[r²SCAN+rVV10] sphalerite-type AlN with Be and Si occupying 25% and 25% of the cation sublattice, respectively, 0 GPa, Al24Be12Si12N48 quasirandom supercell, single configuration: ECN of Al = 3.9, average length of bonds to Al = 1.869 angstrom, ECN of Si = 3.9, average length of bonds to Si = 1.755 angstrom, ECN of Be = 3.7, average length of bonds to Be = 1.780 angstrom
[r²SCAN+rVV10] cation-anion co-doped bulk Al0.75Sc0.25N in the graphite-like hexagonal phase (sheets held planar, Ca replacing 2.08% of cations and O replacing 2.08% of anions), 0 GPa, Al35Sc12CaN47O quasirandom supercell, single configuration: ECN of Al = 4.6, average length of bonds to Al = 1.970 angstrom, ECN of Sc = 4.8, average length of bonds to Sc = 2.101 angstrom, ECN of Ca = 4.9, average length of bonds to Ca = 2.209 angstrom
[r²SCAN+rVV10] AlN, layered hexagonal, buckling suppressed by constraint, Zr dopant on 6.25% and compensating V_cation on 2.08% of cation sites, pinned to the wurtzite polymorph's (0001) surface mesh, biaxial in-plane strain of +2%, cation disorder from a single Al44Zr3N48 SQS: ECN of Al = 4.0, average length of bonds to Al = 1.884 angstrom, ECN of Zr = 4.5, average length of bonds to Zr = 2.053 angstrom, ECN of N = 3.9, average length of bonds to N = 1.892 angstrom
[r²SCAN+rVV10] aluminum-doped Hf0.25Zr0.75O2 in the polar Pca2_1 phase, Al on 12.5% of cation sites with compensating V_O on 3.12% of O sites, 0 GPa, Zr21Hf7Al4O62 quasirandom supercell, single configuration (remark: a more distorted form of the stress-free polar phase is lower): ECN of Al = 4.9, average length of bonds to Al = 1.884 angstrom, ECN of Zr = 6.4, average length of bonds to Zr = 2.131 angstrom, ECN of Hf = 6.2, average length of bonds to Hf = 2.103 angstrom
[r²SCAN+rVV10] polar orthorhombic (Pca21) Hf0.5Zr0.5O2 with Al on 6.25% of the cation sites and P on 6.25% of the cation sites, stress-free, one quasi-random Hf14Zr14Al2P2O64 cell: ECN of Al = 4.7, average length of bonds to Al = 1.871 angstrom, ECN of Hf = 6.4, average length of bonds to Hf = 2.116 angstrom, ECN of Zr = 6.4, average length of bonds to Zr = 2.132 angstrom
[r²SCAN+rVV10] zinc blende AlN with Be on 25% of the cation sites and Ti on 25% of the cation sites, stress-free, one quasi-random Al24Be12Ti12N48 cell: ECN of Al = 4.0, average length of bonds to Al = 1.886 angstrom, ECN of Ti = 4.0, average length of bonds to Ti = 1.908 angstrom, ECN of Be = 3.7, average length of bonds to Be = 1.804 angstrom
[r²SCAN+rVV10] Ca-Sn co-doped h-BN-like AlN (16.7% Ca, 16.7% Sn of cation sites), constrained to be planar, 0 GPa, Al32Ca8Sn8N48 quasirandom supercell, single configuration: ECN of Al = 4.2, average length of bonds to Al = 1.966 angstrom, ECN of Ca = 4.8, average length of bonds to Ca = 2.265 angstrom, ECN of Sn = 4.6, average length of bonds to Sn = 2.104 angstrom
[r²SCAN+rVV10] layered hexagonal (held flat) AlN with Li on 16.7% of the cation sites and P on 16.7% of the cation sites, stress-free, one quasi-random Al32Li8P8N48 cell: ECN of Al = 4.3, average length of bonds to Al = 1.918 angstrom, ECN of Li = 4.4, average length of bonds to Li = 2.025 angstrom, ECN of P = 3.9, average length of bonds to P = 1.704 angstrom